## IrAg2Zn8 (Immm), (010) surface, 10.1 Å film
r2SCAN+SOC results
work function Φ: 4.43 eV